HSEsol run on Cu₂Ga₂ScY in P3̄m1 finished: bulk modulus B = 97 GPa